Computed values

## hydroxylated monoclinic ZrO2(001), with 7.5 bridging OH per nm², O atom (in C4H10AlO; bonded to C and Al, and to Zr of the surface) of the adsorbed product of the step O-H* + AlMe2(OiPr) → O-AlMe(OiPr)* + CH4, coverage 0.93 per nm²
r2SCAN ΔSCF on r2SCAN+rVV10 geometries results
remark: its lab check passed, but had no case like this; the product may have lower forms
O 1s binding energy (referenced to the vacuum level of the adsorbate-free surface, calibrated to one measured line): 536.03 eV
O 1s CLS relative to the substrate component: 1.01 eV
initial-state component of the O 1s binding energy shift with respect to the substrate line: 0.05 eV
screening component of the substrate-referenced oxygen 1s binding-energy shift: 0.96 eV